We ran HSE06 on r2SCAN geometries on an O atom (bonded to 2 In and 1 Ga; 3.83 Å from the defect) at an O vacancy (charge +2; the missing O was bonded to 1 In and 2 Ga; nearest metals Ga at 2.0 Å, Ga at 2.3 Å, In at 2.5 Å, Ga at 2.9 Å and Ga at 3.1 Å) in amorphous ternary oxide containing indium and gallium in a mole ratio of 1 to 2 (remark: such values missed their lab check; a learned potential made the glass) and found that its C_Q(¹⁷O) is 4.76 MHz. When an O atom (bonded to 1 In and 3 Zn at 1.96 to 2.14 Å) in amorphous ternary oxide containing indium and zinc in a mole ratio of 1 to 3 (quenched structure 6, no defects) is calculated with r2SCAN with semicore states (remark: such values missed their lab check; a learned potential made the glass), the C_Q(¹⁷O) is -2.91 MHz. When an O atom (neighbours Zn at 1.97 Å (which has 4 O), Zn at 2.01 Å (4 O), Zn at 2.02 Å (3 O), Zn at 2.06 Å (5 O); 2.65 Å from the defect) at an O vacancy holding one H (charge -1; as H on metal; the missing O was bonded to 1 In and 3 Zn; nearest metals Zn at 1.8 Å, Zn at 2.0 Å, Zn at 2.2 Å, In at 2.7 Å and Zn at 3.0 Å) in amorphous ternary oxide containing indium and zinc in a mole ratio of 1 to 5 is calculated with HSE06 on r2SCAN geometries (remark: such values missed their lab check; a learned potential made the glass; it may ionize in a larger cell; metals trap two of the electrons, and in HSE06 such forms are almost never as stable as charge +1; includes a lasting rearrangement of the glass), the C_Q(¹⁷O) is -2.13 MHz and the quadrupolar asymmetry parameter ηQ is 0.86. We ran DFT-r2SCAN on an O atom (bonded to 2 In and 2 Zn; 3.16 Å from the defect) at interstitial H (charge -1; as a hydroxyl; nearest metals In at 2.3 Å, Zn at 2.5 Å, In at 2.5 Å, In at 2.7 Å and Zn at 3.0 Å) in amorphous In-Ga-Zn oxide (In:Ga:Zn = 5:1:3) (remark: such values missed their lab check; a learned potential made the glass; metals trap two of the electrons, and in HSE06 such forms are almost never as stable as charge +1; includes a lasting rearrangement of the glass) and found that its C_Q(¹⁷O) is 2.06 MHz and its quadrupolar asymmetry parameter ηQ is 0.41.